First-principles data

crystal; space group; functional; maximum PM-phase persistent d-shell moment [Bohr magnetons]; largest equal-time local magnetic moment of any d shell [Bohr magnetons]
CrPdS₄; P2/m; PBEsol+DMFT; 2.771; 3.088